formula	space group	system	method	remark	result
monoclinic Mg₃Ga₂O₄	P2₁/m	-	r2SCAN	-	volume 11.0 Å³ per atom
triclinic Sc₂WTe₅	P-1	-	r2SCAN+rVV10	-	ρ 6.50 g/cc; decomposition energy (negative if stable) 37 meV/atom; E_coh per atom 4.57 eV per atom; density of states at the Fermi level 0.14 per eV per atom
cubic CuV₂Se₄	Fd-3m	j: 0.4, double counting: fixed, bands: r2scan, kelvin: 600	r2SCAN+DMFT at 600 K with J = 0.4 eV and a fixed double counting, paramagnetic	-	E_g (DMFT, paramagnetic) 0.0 eV; largest PM-state long-lived site magnetic moment along one axis calculated with DMFT 1.17 Bohr magnetons; largest equal-time local moment along one axis in DMFT 1.95 Bohr magnetons
monoclinic Fe₃Cu₅	C2/m	-	r2SCAN	the magnetic order is undecided	maximum on-site magnetic moment 2.86 Bohr magnetons; J_s 0.00 T; magnitude of the spin polarisation of the Fermi-level density of states 0.00 %; energy of the lowest non-ferromagnetic order relative to the ferromagnetic state 0.0 meV per magnetic atom
rhombohedral Ba₃IrO₆	R-3	-	HSE06	-	ΔH_f -2.00 eV per atom
hexagonal La₃Mg₃PtSi₂	P-62m	-	r2SCAN	-	net magnetization 0.00 μB per atom
trigonal MgVMo₃N₆	P-31m	double counting: fixed, bands: r2scan, kelvin: 600	r2SCAN+DMFT at 600 K with a fixed double counting	-	proportion of states on the magnetic ions at the poorer edge of the DMFT band gap, defined as 0 if the gap is absent or set by a broad band 0.00 %
MoMnSb2	P3m1	-	r2SCAN+rVV10	-	ΔH_f -0.07 eV per atom